Relaxed structures from a DFT study of the reaction Si-O + NH3 → Si-NH2 + H-O of one molecule with one Si-O bond in amorphous Zn2SiO4

They can include metastable forms, forms that only their symmetry keeps from distorting, and reference structures, such as a clean host or a free molecule. Many lattices were held, and may come from another functional. Learned potentials proposed many of the starting structures, and made any amorphous part.

A cell of the film with the gas or its products, at a minimum along the reaction's path (3 H, 1 N, 64 O, 16 Si and 32 Zn atoms), relaxed in r2SCAN+rVV10:
116
Lattice="10.7586 0.0829 0.1027 0.0851 10.853 0.1202 0.1073 0.1251 11.2043" pbc="T T T"
O 0.305 7.597 0.149
Zn 10.723 4.023 0.341
H 1.787 5.496 0.367
O 8.724 3.259 0.522
O 5.357 7.908 0.544
Zn 3.519 7.344 0.74
Zn 5.385 1.207 0.838
Zn 2.394 2.084 0.803
Zn 7.036 7.035 1.018
O 7.384 0.646 1.193
O 4.404 4.919 1.176
Si 8.407 10.156 1.198
Si 3.05 9.996 1.538
O 1.933 0.349 1.558
O 2.278 6.253 1.754
O 4.587 10.484 1.791
O 7.59 8.923 1.94
Si 8.979 3.4 2.112
O 2.233 3.552 2.068
Zn 0.883 7.606 2.088
O 10.076 4.611 2.199
Si 3.147 4.922 2.241
O 9.677 10.262 2.195
Zn 5.95 4.177 2.286
Zn 5.661 9.008 2.256
O 5.09 2.411 2.369
Zn 0.294 0.453 2.487
O 2.592 8.764 2.512
O 6.692 5.973 2.554
O 9.85 2.126 2.821
Zn 7.964 1.218 3.049
O 7.603 3.265 2.964
Zn 0.63 3.433 3.128
O 10.612 8.109 3.738
Zn 8.81 8.883 3.661
Si 4.958 1.756 3.827
O 3.572 5.128 3.757
O 5.228 7.857 3.767
O 6.204 0.634 4.019
O 3.526 1.061 3.958
Si 6.407 6.73 3.985
Zn 3.327 8.029 4.194
O 1.089 0.38 4.32
O 7.775 7.475 4.492
O 8.521 10.617 4.805
O 0.66 3.857 4.938
Si 2.567 0.263 5.013
O 5.209 2.794 5.027
O 1.872 7.08 5.044
Zn 2.172 5.12 5.122
O 6.129 5.631 5.125
Si 0.398 7.78 5.165
O 3.263 9.621 5.341
Si 7.014 0.195 5.434
Zn 10.263 0.213 5.521
O 8.764 4.158 5.625
Zn 6.909 3.51 5.699
Zn 8.419 6.131 5.788
O 10.244 6.775 6.041
O 0.264 9.175 6.017
Si 10.223 3.565 6.09
O 10.071 1.961 6.345
O 2.735 1.015 6.446
O 7.261 1.5 6.375
O 6.229 10.025 6.431
Zn 3.993 2.582 6.544
O 3.196 4.322 6.528
Zn 4.711 5.562 6.463
Zn 4.461 9.159 6.798
O 4.03 7.268 7.233
O 5.937 4.294 7.33
O 10.724 4.298 7.484
O 8.011 6.004 7.725
Zn 8.72 1.548 7.757
Zn 10.749 6.286 7.822
Zn 5.845 0.346 7.999
Zn 10.898 9.317 8.071
Zn 2.203 4.026 8.15
O 9.22 10.324 8.178
O 4.678 1.883 8.278
O 1.86 5.984 8.284
Zn 2.815 0.492 8.398
Si 7.03 4.828 8.37
Si 2.899 7.226 8.437
O 1.975 8.566 8.507
O 4.388 10.028 8.589
O 7.909 3.515 8.739
O 1.736 2.276 8.752
O 10.062 7.748 9.006
Zn 9.715 3.988 9.101
Zn 7.658 7.284 9.153
O 7.292 0.746 9.286
O 7.011 9.049 9.28
O 9.847 2.018 9.355
Si 8.185 10.174 9.422
O 3.863 4.005 9.515
O 1.066 10.84 9.542
Si 0.612 1.568 9.693
O 6.482 5.67 9.662
Si 4.581 2.577 9.759
O 3.744 7.087 9.857
H 1.618 5.401 9.977
Zn 4.968 8.922 10.05
O 10.171 5.499 10.174
Zn 4.776 5.435 10.44
Zn 1.441 9.13 10.36
Zn 7.819 2.34 10.467
Si 10.024 7.085 10.511
O 3.76 1.543 10.739
O 5.928 2.759 10.669
H 2.621 4.367 10.731
N 1.757 4.898 10.857
O 8.959 10.044 10.862
O 8.516 7.268 11.011
O 0.705 2.161 11.208
O 3.112 9.378 11.275

A cell of the film with the gas or its products, at a minimum along the reaction's path (3 H, 1 N, 64 O, 16 Si and 32 Zn atoms), relaxed in r2SCAN+rVV10:
116
Lattice="10.7586 0.0829 0.1027 0.0851 10.853 0.1202 0.1073 0.1251 11.2043" pbc="T T T"
Zn 10.246 4.181 0.203
O 3.086 9.37 0.232
O 0.3 8.253 0.439
Zn 2.247 2.227 0.51
O 5.548 7.966 0.544
O 8.458 3.257 0.581
H 1.27 5.965 0.706
Zn 3.661 7.508 0.722
Zn 5.607 1.213 1.023
Zn 7.223 7.031 1.001
O 4.48 4.997 1.194
Si 8.567 10.12 1.339
O 7.492 0.559 1.376
O 2.022 0.585 1.566
O 2.109 3.813 1.598
Si 3.127 10.194 1.653
O 2.437 6.498 1.803
O 4.696 10.576 1.882
O 7.753 8.84 2.026
Si 3.126 5.012 2.11
Si 8.812 3.372 2.167
O 9.798 4.663 2.214
Zn 1.055 7.982 2.241
Zn 5.781 9.055 2.221
O 9.842 10.256 2.313
Zn 5.889 4.175 2.353
Zn 0.38 0.594 2.526
O 5.057 2.392 2.495
O 6.757 5.946 2.51
Zn 0.608 3.638 2.742
O 2.623 9.077 2.733
O 9.783 2.14 2.798
O 7.49 3.187 3.087
Zn 8.04 1.15 3.234
O 3.41 4.848 3.658
O 5.253 7.846 3.658
Zn 8.855 8.714 3.741
Si 5.011 1.693 3.941
Si 6.398 6.694 3.922
O 10.664 8.042 3.878
O 6.24 0.551 4.101
O 3.584 1.007 4.135
Zn 3.415 8.12 4.276
O 1.155 0.347 4.368
O 7.783 7.304 4.547
O 0.615 3.712 4.589
O 8.549 10.446 4.815
O 5.86 5.577 4.94
Zn 2.074 4.989 5.042
O 1.976 7.026 5.068
Si 2.581 0.237 5.162
O 5.282 2.685 5.18
Si 0.516 7.731 5.278
O 8.682 4.155 5.407
Zn 6.767 3.845 5.496
O 3.254 9.599 5.533
Zn 10.392 10.889 5.53
Si 7.068 10.672 5.558
Si 10.152 3.454 5.715
Zn 8.581 6.115 5.838
O 9.874 1.858 6.028
O 0.395 9.134 6.125
O 6.307 9.398 6.074
O 10.349 6.787 6.22
Zn 4.574 5.7 6.411
Zn 3.894 2.61 6.545
O 3.136 4.37 6.514
O 7.164 0.934 6.615
O 2.692 1.012 6.605
Zn 4.597 9.148 6.869
O 10.687 4.19 7.045
O 5.864 4.544 7.276
O 3.996 7.327 7.317
Zn 8.871 1.112 7.568
O 8.147 5.869 7.769
Zn 10.784 6.056 7.953
Zn 5.923 0.569 8.094
Zn 0.223 9.059 8.059
O 4.713 2.062 8.271
Zn 9.387 3.597 8.27
Zn 2.478 4.201 8.301
O 9.299 10.114 8.323
Si 6.958 4.872 8.384
O 1.912 6.062 8.46
Zn 2.945 0.456 8.563
Si 2.934 7.316 8.567
O 4.631 10.084 8.617
O 7.591 3.416 8.732
O 2.061 8.689 8.701
O 1.418 2.724 8.759
O 9.69 1.852 9.212
H 0.374 4.144 9.227
Zn 8.131 7.079 9.336
O 10.27 7.61 9.285
O 1.098 0.235 9.388
O 7.237 8.775 9.402
O 7.278 0.547 9.494
O 10.308 4.755 9.475
Si 0.492 1.744 9.624
Si 8.244 10.037 9.569
O 3.831 4.048 9.744
O 6.548 5.725 9.711
Si 4.51 2.572 9.811
O 3.864 7.172 9.927
Zn 5.285 8.853 9.967
H 1.383 5.718 10.317
O 3.493 1.475 10.446
Zn 7.797 2.308 10.386
Zn 4.844 5.492 10.504
Zn 1.53 9.499 10.498
O 5.825 2.581 10.772
Si 10.434 7.268 10.892
O 9.039 9.956 10.993
N 0.766 5.86 11.123
O 0.465 2.329 11.153
O 8.911 6.843 11.243

A cell of the film after the reaction (3 H, 1 N, 64 O, 16 Si and 32 Zn atoms), relaxed in r2SCAN+rVV10:
116
Lattice="10.7586 0.0829 0.1027 0.0851 10.853 0.1202 0.1073 0.1251 11.2043" pbc="T T T"
Zn 10.553 4.111 0.21
O 3.166 9.272 0.202
O 8.58 3.221 0.53
H 1.387 5.99 0.518
O 5.547 7.931 0.533
O 0.278 8.216 0.466
Zn 2.377 2.184 0.681
Zn 3.704 7.382 0.726
Zn 5.486 1.214 0.868
Zn 7.207 7.045 1.056
O 4.454 4.984 1.169
O 7.422 0.594 1.27
Si 8.486 10.14 1.282
O 1.97 0.45 1.507
Si 3.132 10.106 1.622
O 2.118 3.754 1.749
O 2.397 6.44 1.773
O 4.677 10.555 1.877
O 7.693 8.877 2.015
Si 8.901 3.371 2.109
Si 3.133 4.997 2.145
O 9.92 4.64 2.155
Zn 5.742 9.041 2.241
Zn 5.936 4.149 2.265
Zn 1.047 7.889 2.259
O 9.73 10.306 2.295
O 5.088 2.39 2.407
Zn 0.367 0.511 2.521
O 6.739 5.917 2.531
O 2.632 8.993 2.702
O 9.85 2.14 2.784
Zn 0.61 3.576 2.915
O 7.567 3.209 3.031
Zn 8.034 1.158 3.14
O 3.475 4.948 3.692
O 5.24 7.81 3.671
Zn 8.86 8.812 3.722
Si 5.015 1.692 3.856
Si 6.412 6.691 3.939
O 10.663 8.121 3.892
O 6.244 0.557 4.045
O 3.573 1.019 4.017
Zn 3.404 8.077 4.275
O 1.135 0.354 4.352
O 7.804 7.36 4.479
O 0.647 3.776 4.754
O 8.565 10.532 4.838
O 5.982 5.605 5.043
Si 2.602 0.241 5.074
O 5.283 2.712 5.078
Zn 2.143 5.053 5.093
O 1.942 7.055 5.086
Si 0.49 7.783 5.3
Zn 6.828 3.788 5.468
O 8.738 4.186 5.496
O 3.282 9.61 5.468
Si 7.06 10.724 5.538
Zn 10.397 10.982 5.628
Zn 8.535 6.175 5.811
Si 10.193 3.527 5.893
O 6.304 9.449 6.067
O 9.936 1.932 6.218
O 10.31 6.832 6.22
O 0.396 9.184 6.153
O 2.753 1.035 6.488
Zn 3.97 2.63 6.52
Zn 4.655 5.632 6.486
O 7.082 1.012 6.581
O 3.166 4.361 6.555
Zn 4.586 9.116 6.843
O 10.756 4.277 7.241
O 5.895 4.371 7.299
O 3.989 7.277 7.29
Zn 8.718 1.259 7.652
O 8.066 5.923 7.707
Zn 10.653 6.145 8.003
Zn 5.861 0.533 8.063
Zn 0.21 9.132 8.091
O 4.6 1.988 8.31
Zn 2.293 4.111 8.266
Si 7.063 4.744 8.323
O 9.256 10.166 8.274
Zn 2.898 0.511 8.418
O 1.846 6.005 8.418
Si 2.918 7.231 8.536
O 1.604 2.399 8.648
O 7.805 3.305 8.568
Zn 9.724 3.516 8.594
O 4.563 10.067 8.587
O 2.048 8.598 8.68
O 9.798 1.75 9.328
Zn 8.013 7.097 9.31
O 10.225 7.666 9.286
O 7.261 0.576 9.432
O 7.166 8.805 9.366
Si 8.21 10.043 9.519
O 1.25 10.942 9.575
Si 0.62 1.616 9.654
O 3.732 4.021 9.726
O 6.651 5.517 9.72
Si 4.513 2.602 9.827
O 9.72 5 9.753
O 3.862 7.08 9.893
Zn 5.185 8.879 9.996
H 1.341 5.78 10.111
H 8.86 5.051 10.205
Zn 7.813 2.298 10.389
Zn 4.877 5.401 10.435
Zn 1.602 9.328 10.5
O 3.725 1.481 10.708
O 5.903 2.74 10.679
Si 10.395 7.262 10.885
N 0.815 5.88 10.991
O 8.991 9.947 10.952
O 0.67 2.349 11.113
O 8.864 6.924 11.264

A cell of the film with the gas or its products, at a minimum along the reaction's path (3 H, 1 N, 64 O, 16 Si and 32 Zn atoms), relaxed in r2SCAN+rVV10:
116
Lattice="11.0656 0.1353 -0.1049 0.1391 10.9908 -0.0523 -0.1065 -0.0518 11.2857" pbc="T T T"
Zn 4.562 1.929 -0.002
Zn 10.407 3.317 -0.034
Si 0.77 6.158 -0.009
O 0.772 1.819 0.077
O 11.003 7.672 0.127
O 2.354 6.473 0.27
O 4.571 7.839 0.256
O 7.656 6.728 0.463
Zn 0.992 9.275 0.581
O 6.248 2.484 0.71
O 8.613 3.673 0.731
O 0.175 4.853 0.757
Zn 6.519 8.364 0.834
Si 9.304 10.543 1.032
O 8.342 9.194 1.165
O 3.33 1.403 1.314
Zn 1.837 2.681 1.598
Zn 7.777 5.246 1.748
O 10.802 10.382 1.657
O 8.408 0.726 1.913
Zn 3.67 7.974 2.013
O 2.05 8.951 2.169
Zn 6.945 1.948 2.416
O 2.965 4.185 2.483
H 9.33 8.735 2.495
O 4.746 10.385 2.46
Zn 10.69 4.815 2.577
O 6.169 4.971 2.719
O 5.639 8.106 2.745
Si 3.8 0.78 2.766
O 0.49 2.935 2.921
O 0.993 6.021 3.06
H 9.541 7.259 3.062
N 9.918 8.204 3.149
Zn 4.766 3.814 3.158
Zn 0.804 7.93 3.22
O 4.927 1.812 3.349
O 9.037 5.524 3.276
Zn 0.92 10.574 3.322
Si 2.425 5.371 3.483
O 3.495 6.621 3.513
Si 5.566 9.511 3.593
O 2.543 0.522 3.743
Zn 8.638 0.478 3.944
Zn 5.948 6.456 3.887
O 6.98 10.146 3.928
O 10.551 1.013 4.108
H 9.74 8.522 4.099
O 7.487 2.134 4.22
Si 0.171 2.321 4.425
O 7.637 7.334 4.61
Si 8.677 6.108 4.787
O 0.923 9.184 4.835
O 10.335 3.672 4.935
O 2.143 4.843 4.993
O 4.706 9.283 5.009
O 4.751 3.691 5.209
Zn 5.758 2.004 5.254
Zn 3.705 7.558 5.29
Zn 8.502 3.246 5.395
Zn 7.667 9.041 5.449
O 1.372 2.141 5.505
O 10.046 6.667 5.514
Zn 0.326 5.119 5.633
O 7.942 5.035 5.733
O 5.139 6.29 5.732
O 8.836 10.581 5.681
Zn 2.376 0.523 5.787
Zn 2.585 3.401 6.322
Si 4.963 4.818 6.377
O 2.127 7.466 6.415
Si 1.248 8.87 6.383
O 6.309 0.668 6.521
Si 7.931 0.555 6.81
Zn 5.29 10.094 6.844
O 8.57 2.055 6.914
O 3.587 1.693 6.959
O 2.216 10.047 6.977
O 6.775 8.871 7.23
O 6.086 4.236 7.396
O 3.642 4.756 7.404
Zn 9.887 7.382 7.402
O 11.104 8.843 7.381
O 0.89 4.695 7.474
Zn 7.625 5.303 7.735
Zn 2.348 6.164 7.879
O 9.498 5.622 8.104
O 8.39 10.893 8.194
Si 3.699 1.205 8.501
O 4.33 10.631 8.492
Si 10.853 4.871 8.575
Zn 9.355 1.983 8.693
Si 7.208 8.328 8.709
Zn 10.107 10.02 8.731
O 6.736 6.774 8.76
O 10.873 0.771 8.898
O 8.875 8.268 8.932
Zn 2.779 9.453 8.906
Zn 5 4.027 9.021
O 2.992 7.523 9.23
O 2.302 1.414 9.31
O 10.411 3.516 9.302
O 4.698 2.132 9.428
O 0.614 5.746 9.679
O 6.796 4.143 10.029
O 6.659 9.2 9.994
Zn 7.606 10.902 9.971
Si 1.004 0.785 10.079
O 7.948 1.796 10.131
O 4.399 5.473 10.25
O 1.62 10.217 10.368
Zn 6.327 5.963 10.484
Si 3.554 6.81 10.606
O 9.431 10.495 10.708
Si 7.354 3.002 11.013
Zn 8.991 7.883 11.034

A cell of the film with the gas or its products, at a minimum along the reaction's path (3 H, 1 N, 64 O, 16 Si and 32 Zn atoms), relaxed in r2SCAN+rVV10:
116
Lattice="11.0656 0.1353 -0.1049 0.1391 10.9908 -0.0523 -0.1065 -0.0518 11.2857" pbc="T T T"
Zn 4.567 1.948 -0.016
Zn 10.395 3.262 -0.034
Si 0.771 6.101 -0.003
O 0.756 1.775 0.119
O 2.364 6.406 0.241
O 10.967 7.58 0.206
O 4.539 7.83 0.32
O 7.653 6.691 0.356
Zn 0.942 9.207 0.624
O 6.254 2.43 0.731
O 8.611 3.655 0.753
O 0.249 4.755 0.756
Zn 6.475 8.25 0.889
Si 9.224 10.357 1.156
O 3.337 1.406 1.293
O 8.263 9.034 1.369
Zn 1.896 2.743 1.508
Zn 7.632 5.179 1.608
O 10.72 10.195 1.773
O 8.38 0.64 1.925
Zn 3.618 7.972 2.063
O 1.942 8.861 2.251
Zn 6.859 1.761 2.437
H 9.424 6.586 2.415
O 2.977 4.213 2.476
O 4.651 10.354 2.458
Zn 10.757 4.663 2.594
Si 3.77 0.787 2.757
O 6.181 5.013 2.763
O 5.625 8.106 2.819
O 0.585 2.816 2.863
H 9.102 8.498 2.924
O 9.122 5.839 2.97
O 0.949 5.971 3.076
Zn 4.772 3.839 3.15
O 4.928 1.804 3.32
Zn 0.604 7.871 3.304
Zn 0.963 10.499 3.326
Si 2.408 5.372 3.499
O 3.447 6.633 3.538
N 9.734 8.123 3.649
Si 5.515 9.538 3.612
O 2.523 0.566 3.754
Zn 8.691 0.571 3.943
O 6.861 10.316 3.936
Zn 6.079 6.466 3.989
O 10.595 0.975 4.085
O 7.51 2.209 4.188
H 9.877 8.883 4.324
Si 0.209 2.284 4.373
Si 8.94 6.667 4.598
O 10.345 3.72 4.686
O 7.556 7.528 4.779
O 0.957 9.182 4.889
O 2.147 4.811 5.003
O 4.663 9.328 5.037
Zn 5.792 2.03 5.212
O 4.734 3.682 5.186
Zn 8.491 3.44 5.292
O 8.177 5.312 5.347
Zn 3.708 7.582 5.274
Zn 7.603 9.264 5.467
O 1.303 2.147 5.562
O 10.252 6.737 5.616
Zn 0.321 5.06 5.659
O 5.12 6.292 5.73
O 8.826 10.731 5.681
Zn 2.334 0.524 5.802
Si 4.966 4.812 6.345
Zn 2.566 3.392 6.358
Si 1.294 8.858 6.429
O 2.178 7.461 6.463
O 6.296 0.77 6.559
Si 7.925 0.709 6.809
O 8.569 2.214 6.867
Zn 5.236 10.18 6.852
O 3.534 1.689 6.986
O 2.255 10.05 7.011
O 6.745 9.015 7.241
O 6.198 4.294 7.271
Zn 7.681 5.521 7.276
O 3.698 4.722 7.428
O 0.925 4.64 7.498
Zn 9.979 7.359 7.473
O 0.106 8.714 7.554
Zn 2.395 6.144 7.894
O 9.497 5.568 8.042
O 8.419 11.034 8.19
Si 3.66 1.211 8.528
O 4.325 10.651 8.545
Si 10.844 4.844 8.565
O 6.796 6.785 8.566
Si 7.215 8.355 8.645
Zn 9.346 2.007 8.675
Zn 10.092 10.018 8.689
O 8.884 8.307 8.848
Zn 5.097 4.021 8.948
O 10.826 0.736 8.992
Zn 2.788 9.438 8.953
O 10.426 3.493 9.313
O 3.014 7.513 9.255
O 2.27 1.381 9.353
O 4.659 2.17 9.418
O 0.555 5.757 9.674
O 6.794 4.049 10.039
O 6.692 9.147 9.986
Zn 7.635 10.86 9.976
Si 0.988 0.738 10.134
O 8.032 1.728 10.224
O 4.483 5.502 10.21
Zn 6.449 5.937 10.261
O 1.602 10.171 10.43
Si 3.586 6.787 10.623
O 9.348 10.213 10.811
Si 7.367 2.938 11.043
Zn 8.972 7.956 11.008

A cell of the film after the reaction (3 H, 1 N, 64 O, 16 Si and 32 Zn atoms), relaxed in r2SCAN+rVV10:
116
Lattice="11.0656 0.1353 -0.1049 0.1391 10.9908 -0.0523 -0.1065 -0.0518 11.2857" pbc="T T T"
Zn 4.6 1.987 0.027
Zn 10.416 3.296 -0.018
O 11.004 7.656 0.09
O 0.762 1.788 0.167
O 2.383 6.469 0.238
O 7.663 6.78 0.295
O 4.556 7.873 0.319
Zn 0.961 9.239 0.644
O 0.232 4.845 0.684
O 6.284 2.436 0.799
O 8.638 3.715 0.768
Zn 6.459 8.33 0.849
Si 9.23 10.367 1.215
O 3.358 1.432 1.322
O 8.209 9.091 1.367
Zn 7.665 5.332 1.529
Zn 1.889 2.709 1.609
O 10.709 10.13 1.848
O 8.436 0.675 1.991
Zn 3.637 7.971 2.075
O 1.968 8.871 2.265
Zn 6.873 1.715 2.509
O 3.035 4.181 2.51
Zn 10.779 4.829 2.472
O 4.697 10.379 2.452
H 9.125 7.994 2.587
Si 3.809 0.803 2.774
O 6.265 5.049 2.758
O 5.64 8.126 2.823
O 0.53 2.957 2.908
O 1.043 5.979 3.047
Zn 4.859 3.869 3.149
O 9.021 5.411 3.187
Zn 0.602 7.85 3.267
O 4.966 1.814 3.354
N 9.713 7.8 3.411
Zn 0.992 10.488 3.365
H 8.589 4.6 3.527
Si 2.471 5.359 3.515
O 3.525 6.611 3.543
Si 5.531 9.552 3.621
O 2.555 0.563 3.756
H 9.643 8.686 3.925
Zn 8.759 0.648 4.01
Zn 6.07 6.5 3.994
O 6.872 10.334 3.965
O 10.661 1.012 4.086
O 7.562 2.278 4.24
Si 0.221 2.344 4.41
Si 8.936 6.573 4.596
O 7.603 7.514 4.775
O 10.343 3.677 4.889
O 0.858 9.135 4.869
O 2.177 4.844 5.025
O 4.66 9.34 5.034
O 4.808 3.734 5.187
Zn 5.826 2.072 5.255
Zn 3.717 7.584 5.287
O 1.39 2.18 5.52
Zn 8.51 3.42 5.518
O 8.148 5.295 5.482
Zn 7.646 9.259 5.45
Zn 0.34 5.098 5.639
O 10.237 6.755 5.615
O 8.832 10.758 5.722
Zn 2.39 0.565 5.801
O 5.152 6.328 5.764
Zn 2.523 3.44 6.439
Si 4.991 4.842 6.37
Si 1.269 8.864 6.402
O 2.17 7.475 6.451
O 6.291 0.781 6.59
Zn 5.233 10.185 6.847
Si 7.91 0.688 6.875
O 3.546 1.74 7.018
O 8.545 2.192 6.995
O 2.237 10.067 6.953
O 6.759 9.037 7.225
O 6.196 4.315 7.333
O 3.707 4.757 7.439
Zn 7.678 5.562 7.364
O 0.941 4.62 7.471
Zn 9.977 7.375 7.471
O 0.118 8.723 7.568
Zn 2.405 6.181 7.905
O 9.529 5.589 8.09
O 8.409 11.004 8.245
O 4.304 10.669 8.531
Si 3.663 1.236 8.552
Si 10.887 4.849 8.559
O 6.785 6.835 8.584
Si 7.221 8.403 8.645
Zn 10.109 10.029 8.693
Zn 9.36 2.016 8.762
O 8.888 8.334 8.849
Zn 2.765 9.474 8.924
O 10.832 0.746 9.035
Zn 5.086 4.028 8.977
O 3.038 7.563 9.244
O 10.48 3.507 9.328
O 2.268 1.414 9.371
O 4.668 2.176 9.456
O 0.661 5.772 9.615
O 6.69 9.193 9.983
Zn 7.658 10.884 10.043
O 6.769 4.068 10.107
Si 1.001 0.763 10.17
O 4.478 5.54 10.209
O 8.04 1.757 10.276
Zn 6.432 5.962 10.257
O 1.629 10.202 10.453
Si 3.601 6.84 10.615
O 9.376 10.245 10.866
Zn 8.994 8.022 10.996
Si 7.378 2.968 11.104
Si 0.696 6.117 11.219

A cell of the film after the gas was taken out (64 O, 16 Si and 32 Zn atoms), relaxed in r2SCAN+rVV10:
112
Lattice="11.0656 0.1353 -0.1049 0.1391 10.9908 -0.0523 -0.1065 -0.0518 11.2857" pbc="T T T"
Zn 10.345 3.178 -0.099
Zn 4.64 1.961 0.044
O 10.855 7.458 0.029
Zn 8.906 7.865 -0.043
O 0.682 1.685 0.051
O 2.347 6.499 0.255
O 9.968 10.187 0.317
O 4.481 7.922 0.403
Zn 0.685 9.182 0.42
O 7.491 6.588 0.49
O 0.336 4.667 0.617
O 6.381 2.242 0.742
O 8.634 3.716 0.851
Zn 6.307 8.013 1.192
O 3.321 1.464 1.302
O 7.921 9.036 1.321
Zn 1.807 2.762 1.464
Si 9.106 10.04 1.734
Zn 7.69 5.166 1.8
Zn 3.357 8.174 2.032
O 1.653 9.057 2.077
O 8.41 0.5 2.238
O 2.918 4.304 2.395
Zn 10.661 4.795 2.385
Zn 6.885 1.667 2.528
O 4.763 10.443 2.505
Si 3.776 0.833 2.752
O 0.475 2.936 2.831
O 6.133 5.015 2.84
O 0.879 6.104 2.887
O 10.103 9.457 2.878
O 5.497 8.134 2.99
O 9.113 5.684 3.058
Zn 4.663 3.915 3.186
O 4.891 1.89 3.339
Si 2.326 5.501 3.365
O 3.328 6.786 3.438
Zn 0.324 7.884 3.358
Zn 0.939 10.435 3.368
O 2.527 0.537 3.715
Si 5.489 9.586 3.737
Zn 6.121 6.528 3.979
O 10.684 0.964 4.091
Zn 8.76 0.487 4.186
O 6.882 10.202 4.186
O 7.464 2.117 4.299
Si 0.227 2.32 4.337
Si 8.851 6.3 4.543
O 7.81 7.525 4.492
O 1.068 9.042 4.821
O 10.309 3.597 4.867
O 2.128 4.932 4.873
O 4.515 9.431 5.068
Zn 5.697 2.075 5.233
O 4.712 3.761 5.235
O 10.317 6.748 5.154
Zn 3.761 7.578 5.2
Zn 8.458 3.343 5.329
O 1.443 2.242 5.405
Zn 0.327 4.999 5.534
O 8.142 5.219 5.542
Zn 2.426 0.616 5.732
O 5.206 6.349 5.717
Zn 7.628 9.082 5.661
O 8.793 10.819 5.971
Zn 2.62 3.516 6.278
Si 5.013 4.893 6.383
Si 1.482 8.849 6.356
O 2.333 7.462 6.493
O 6.114 0.805 6.593
O 2.371 10.103 6.893
Zn 5.025 10.236 6.906
Si 7.685 0.793 6.984
O 3.52 1.792 6.995
O 8.349 2.294 7.022
Zn 10.207 7.298 7.055
O 6.188 4.341 7.36
O 1.006 4.628 7.355
O 3.726 4.826 7.434
O 8.73 8.448 7.369
O 0.267 8.702 7.44
O 6.328 8.94 7.369
Zn 7.812 5.368 7.474
Zn 9.933 10.174 7.632
O 9.703 5.668 7.95
Zn 2.451 6.205 7.964
O 8.002 0.109 8.402
Si 7.429 8.316 8.382
Si 3.474 1.315 8.543
Si 10.998 4.843 8.472
O 7.087 6.739 8.643
Zn 9.346 2.095 8.653
O 4.226 10.798 8.662
O 10.549 0.535 9.021
Zn 5.05 4.046 8.994
Zn 2.814 9.477 8.978
O 1.946 1.374 9.089
O 10.497 3.524 9.222
O 3.078 7.581 9.293
O 4.317 2.336 9.52
O 0.805 5.685 9.58
O 7.865 8.909 9.841
Si 0.831 0.657 10.038
O 6.8 3.917 10.075
Zn 8.653 10.769 10.196
O 4.525 5.581 10.261
Zn 6.506 5.869 10.261
O 1.566 10.156 10.346
O 8.443 1.795 10.437
Si 3.601 6.852 10.671
Si 7.473 2.898 11.132
Si 0.696 6.01 11.198
